Computed values

Ti3FeIr2 [P4/mmm]
functional: r2SCAN+rVV10
ΔH_f: -0.69 eV atom⁻¹

HfSe4 [P4/mcc]
functional: LDA
remark: doubtful: it includes the strain energy of another functional's geometry
ΔH_f: -0.78 eV atom⁻¹

WS2O [P6/mmm]
functional: PBEsol
ΔH_f: -0.77 eV atom⁻¹

TiMnSb [P4/nmm]
functional: OFR2
remark: doubtful: it includes the strain energy of another functional's geometry
ΔH_f: -0.34 eV atom⁻¹

RhPt4 [R-3m]
functional: r2SCAN+rVV10+SOC
remark: doubtful: it includes the strain energy of another functional's geometry
ΔH_f: 0.00 eV atom⁻¹

Y3MnAl3Si2 [P-62m]
functional: HSE06
remark: not the ground state; doubtful: it includes the strain energy of another functional's geometry
ΔH_f: -0.62 eV atom⁻¹

Fe2Co3Pd2 [C2/m]
functional: PBEsol
ΔH_f: 0.07 eV atom⁻¹

Ba2TiMnSe6 [P-3m1]
functional: PBEsol
remark: not the ground state
ΔH_f: -1.32 eV atom⁻¹

B4PAsBiSb [Pm]
functional: HSE06
ΔH_f: 0.28 eV atom⁻¹

SiSbTe3 [R-3], ultrathin sheet, 1L
functional: LDA
remark: doubtful: it includes the strain energy of another functional's geometry
ΔH_f: -0.02 eV atom⁻¹

InGa2AsSb2 [Cm]
functional: r2SCAN
ΔH_f: -0.27 eV atom⁻¹

WMo3Se4Te4 [Cm]
functional: r2SCAN+D3(BJ)-ATM
ΔH_f: -0.46 eV atom⁻¹

BaCaZn2Ge2 [P-3m1]
functional: PBEsol
ΔH_f: -0.52 eV atom⁻¹

BaSr3Cu4O6 [P1]
functional: MACE-MPA-0+D3(BJ) (machine-learned potential)
ΔH_f: -1.80 eV atom⁻¹

SrCd2Ge2 [I4/mmm]
functional: r2SCAN+SOC
ΔH_f: -0.36 eV atom⁻¹

Hf2PtS6 [C2/m]
functional: r2SCAN+D3(BJ)
ΔH_f: -1.38 eV atom⁻¹